Calculated properties

formula	case	method	remark	molecular adsorption energy (negative if bound) [eV]
bare Cu(111) surface	(2,4-dimethylpentadienyl)(ethylcyclopentadienyl)ruthenium adsorbed on a full inhibitor layer of aniline (bound by aniline → C6H6N* + ½ H2; 5.4 per nm²), less one molecule per cell,, 1.48 nm² periodic slab model	optB88-vdW//r²SCAN+rVV10	not checked against measurements	-0.81
bare TiN(100)	RuO4 adsorbed on a full inhibitor layer of octylphosphonic acid (bound by OctPO3H2 → PC8H18O3* + ½ H2; 5.0 per nm²), 1.78 nm² cell	optB88-vdW//r²SCAN+rVV10	not checked against measurements; its electronic state is in doubt	-4.28
OH-terminated amorphous SiO2 (4.1 OH nm⁻²)	bis(ethylcyclopentadienyl)ruthenium adsorbed on a full inhibitor layer of (dimethylamino)dimethyl(octyl)silane (bound by SiMe2(nOct)(NMe2) + H* → SiC10H23* + C2H7N; 2.8 per nm²), 1.45 nm² periodic slab model	rev-vdW-DF2//r²SCAN+rVV10	not checked against measurements; one patch of a glass that a learned potential made; the slab has a lower form	-1.05
bare W(110) surface	tetrakis(dimethylamido)hafnium adsorbed on a full inhibitor layer of (3-aminopropyl)triethoxysilane (bound by APTES → SiC7H18NO2* + C2H5O*; 1.3 per nm²), less one molecule per cell,, 1.48 nm² periodic slab model	r²SCAN+rVV10	not checked against measurements; the inhibitors move aside, over an unknown barrier	-2.53
bare a-HfO2	(1-ethyl-1,4-cyclohexadiene)(ethylbenzene)ruthenium adsorbed, 1.19 nm² periodic slab model	HSE06-D3(BJ)//r²SCAN+rVV10	not checked against measurements; one patch of a glass that a learned potential made	-1.97
bare Ru(0001) surface	H2 adsorbed on a full inhibitor layer of isopropanol (bound by iPrOH → C3H7O* + ½ H2; 3.8 per nm²), 1.57 nm² periodic slab model	rev-vdW-DF2//r²SCAN+rVV10	r2SCAN+rVV10 missed its lab check on layers' densities and losses; the adsorbed molecule has a nearly broken bond	-0.27